Calculated properties

Q: What does HSE06 + SOC give for In0.375Ga0.625As/In0.5Al0.5As0.0625P0.9375 on In0.375Ga0.625As(001)?
A: The conduction-band offset (In₀.₅Al₀.₅As₀.₀₆₂₅P₀.₉₃₇₅ minus In₀.₃₇₅Ga₀.₆₂₅As) is 0.581 eV, the valence-band offset (In₀.₃₇₅Ga₀.₆₂₅As minus In₀.₅Al₀.₅As₀.₀₆₂₅P₀.₉₃₇₅) is 0.607 eV, the computed Eg(In₀.₃₇₅Ga₀.₆₂₅As) is 0.743 eV and the computed Eg(In₀.₅Al₀.₅As₀.₀₆₂₅P₀.₉₃₇₅) is 1.93 eV.

Q: What does HSE06 + SOC give for Si0.5Ge0.5/Si0.15625Ge0.84375 on Si0.5Ge0.5(110)?
A: The conduction-band offset (Si₀.₁₅₆₂₅Ge₀.₈₄₃₇₅ minus Si₀.₅Ge₀.₅) is 0.136 eV, the valence-band offset (Si₀.₅Ge₀.₅ minus Si₀.₁₅₆₂₅Ge₀.₈₄₃₇₅) is -0.369 eV, the computed Eg(Si₀.₅Ge₀.₅) is 0.991 eV and the computed Eg(Si₀.₁₅₆₂₅Ge₀.₈₄₃₇₅) is 0.759 eV.

Q: What does HSE06 + SOC give for the interface of InGaAs (In content 50%) with InAlP (In content 68.75%), coherently strained to (001)-oriented In₀.₃₇₅Ga₀.₆₂₅As?
A: The conduction-band offset (In₀.₆₈₇₅Al₀.₃₁₂₅P minus In₀.₅Ga₀.₅As) is 0.689 eV, the valence-band offset (In₀.₅Ga₀.₅As minus In₀.₆₈₇₅Al₀.₃₁₂₅P) is 0.590 eV, the computed Eg(In₀.₅Ga₀.₅As) is 0.708 eV and the computed Eg(In₀.₆₈₇₅Al₀.₃₁₂₅P) is 1.99 eV.

Task: estimate the HSE06 + SOC result for MgS0.875Te0.125/Zn0.3125Cd0.6875S on Zn0.875Cd0.125Se(001).
Answer: conduction-band offset (Zn₀.₃₁₂₅Cd₀.₆₈₇₅S minus MgS₀.₈₇₅Te₀.₁₂₅) -1.12 eV, valence-band offset (MgS₀.₈₇₅Te₀.₁₂₅ minus Zn₀.₃₁₂₅Cd₀.₆₈₇₅S) 0.0563 eV, computed Eg(MgS₀.₈₇₅Te₀.₁₂₅) 3.43 eV and computed Eg(Zn₀.₃₁₂₅Cd₀.₆₈₇₅S) 2.36 eV

Q: What does HSE06 + SOC give for the interface of MgSe with MgSeTe (Te content 50%), coherently strained to (001)-oriented Zn₀.₂₅Cd₀.₇₅Se?
A: The conduction-band offset (MgSe₀.₅Te₀.₅ minus MgSe) is 0.264 eV, the computed Eg(MgSe) is 3.47 eV and the computed Eg(MgSe₀.₅Te₀.₅) is 2.73 eV.

Task: estimate the HSE06 + SOC result for the interface of InGaAs (In content 37.5%) with In₀.₂₅Al₀.₃₇₅Ga₀.₃₇₅As, coherently strained to (001)-oriented In₀.₃₇₅Ga₀.₆₂₅As.
Answer: conduction-band offset (In₀.₂₅Al₀.₃₇₅Ga₀.₃₇₅As minus In₀.₃₇₅Ga₀.₆₂₅As) 0.437 eV, valence-band offset (In₀.₃₇₅Ga₀.₆₂₅As minus In₀.₂₅Al₀.₃₇₅Ga₀.₃₇₅As) 0.167 eV, computed Eg(In₀.₃₇₅Ga₀.₆₂₅As) 0.743 eV and computed Eg(In₀.₂₅Al₀.₃₇₅Ga₀.₃₇₅As) 1.35 eV

Task: estimate the HSE06 + SOC result for Al0.0625Ga0.9375As0.5625Sb0.4375/In0.5Al0.1875Ga0.3125As on In0.375Al0.625As(001).
Answer: conduction-band offset (In₀.₅Al₀.₁₈₇₅Ga₀.₃₁₂₅As minus Al₀.₀₆₂₅Ga₀.₉₃₇₅As₀.₅₆₂₅Sb₀.₄₃₇₅) -0.301 eV, valence-band offset (Al₀.₀₆₂₅Ga₀.₉₃₇₅As₀.₅₆₂₅Sb₀.₄₃₇₅ minus In₀.₅Al₀.₁₈₇₅Ga₀.₃₁₂₅As) 0.434 eV, computed Eg(Al₀.₀₆₂₅Ga₀.₉₃₇₅As₀.₅₆₂₅Sb₀.₄₃₇₅) 0.845 eV and computed Eg(In₀.₅Al₀.₁₈₇₅Ga₀.₃₁₂₅As) 0.977 eV

Q: What does a dielectric-dependent hybrid + SOC give for the interface of K₀.₅Ag₀.₅TaO₃ with AgSbO₃, coherently strained to (001)-oriented LSAT (remark: this method failed a lab check: barrier for electrons)?
A: The conduction-band offset (AgSbO₃ minus K₀.₅Ag₀.₅TaO₃) is -1.98 eV.

Task: estimate the HSE06 + SOC result for In0.4375Ga0.5625As/In0.5Al0.5P on GaAs(001).
Answer: conduction-band offset (In₀.₅Al₀.₅P minus In₀.₄₃₇₅Ga₀.₅₆₂₅As) 0.498 eV, valence-band offset (In₀.₄₃₇₅Ga₀.₅₆₂₅As minus In₀.₅Al₀.₅P) 0.907 eV, computed Eg(In₀.₄₃₇₅Ga₀.₅₆₂₅As) 0.760 eV and computed Eg(In₀.₅Al₀.₅P) 2.16 eV

Task: estimate the HSE06 + SOC result for GaAs0.3125Sb0.6875/In0.25Al0.75As on InP(001).
Answer: conduction-band offset (In₀.₂₅Al₀.₇₅As minus GaAs₀.₃₁₂₅Sb₀.₆₈₇₅) 0.182 eV, valence-band offset (GaAs₀.₃₁₂₅Sb₀.₆₈₇₅ minus In₀.₂₅Al₀.₇₅As) 0.919 eV, computed Eg(GaAs₀.₃₁₂₅Sb₀.₆₈₇₅) 0.652 eV and computed Eg(In₀.₂₅Al₀.₇₅As) 1.75 eV

Q: What does HSE06 + SOC give for the interface of In₀.₉₃₇₅Al₀.₀₆₂₅As₀.₃₁₂₅P₀.₆₈₇₅ with CdSSe (Se content 6.25%), coherently strained to (110)-oriented InP (remark: this method failed a lab check: barrier for electrons)?
A: The conduction-band offset (CdS₀.₉₃₇₅Se₀.₀₆₂₅ minus In₀.₉₃₇₅Al₀.₀₆₂₅As₀.₃₁₂₅P₀.₆₈₇₅) is -0.165 eV.

Task: estimate the a dielectric-dependent hybrid + SOC result for the interface of NaTa₀.₂₅Sb₀.₇₅O₃ with PbTiO₃, coherently strained to (001)-oriented SrTiO₃ (remark: this method failed a lab check: barrier for electrons).
Answer: conduction-band offset (PbTiO₃ minus NaTa₀.₂₅Sb₀.₇₅O₃) -0.0343 eV

Q: What does a dielectric-dependent hybrid + SOC give for LaAlO3/BiAlO3 on LSAT(001) (remark: this method failed a lab check: barrier for electrons)?
A: The conduction-band offset (BiAlO₃ minus LaAlO₃) is -2.05 eV.

Q: What does HSE06 + SOC give for the interface of In₀.₁₂₅Ga₀.₈₇₅As₀.₁₈₇₅Sb₀.₈₁₂₅ with AlGaSb (Al content 18.75%), coherently strained to (001)-oriented GaSb?
A: The conduction-band offset (Al₀.₁₈₇₅Ga₀.₈₁₂₅Sb minus In₀.₁₂₅Ga₀.₈₇₅As₀.₁₈₇₅Sb₀.₈₁₂₅) is 0.420 eV, the valence-band offset (In₀.₁₂₅Ga₀.₈₇₅As₀.₁₈₇₅Sb₀.₈₁₂₅ minus Al₀.₁₈₇₅Ga₀.₈₁₂₅Sb) is 0.0249 eV, the computed Eg(In₀.₁₂₅Ga₀.₈₇₅As₀.₁₈₇₅Sb₀.₈₁₂₅) is 0.355 eV and the computed Eg(Al₀.₁₈₇₅Ga₀.₈₁₂₅Sb) is 0.800 eV.

Task: estimate the HSE06 + SOC result for the interface of InGaAs (In content 56.25%) with InAlAs (In content 50%), coherently strained to (001)-oriented InP.
Answer: conduction-band offset (In₀.₅Al₀.₅As minus In₀.₅₆₂₅Ga₀.₄₃₇₅As) 0.534 eV, valence-band offset (In₀.₅₆₂₅Ga₀.₄₃₇₅As minus In₀.₅Al₀.₅As) 0.294 eV, computed Eg(In₀.₅₆₂₅Ga₀.₄₃₇₅As) 0.601 eV and computed Eg(In₀.₅Al₀.₅As) 1.43 eV

Q: What does HSE06 + SOC give for the interface of InAs with In₀.₂₅Al₀.₇₅As₀.₃₇₅Sb₀.₆₂₅, coherently strained to (001)-oriented InAs?
A: The conduction-band offset (In₀.₂₅Al₀.₇₅As₀.₃₇₅Sb₀.₆₂₅ minus InAs) is 1.28 eV, the valence-band offset (InAs minus In₀.₂₅Al₀.₇₅As₀.₃₇₅Sb₀.₆₂₅) is -0.140 eV, the computed Eg(InAs) is 0.300 eV and the computed Eg(In₀.₂₅Al₀.₇₅As₀.₃₇₅Sb₀.₆₂₅) is 1.44 eV.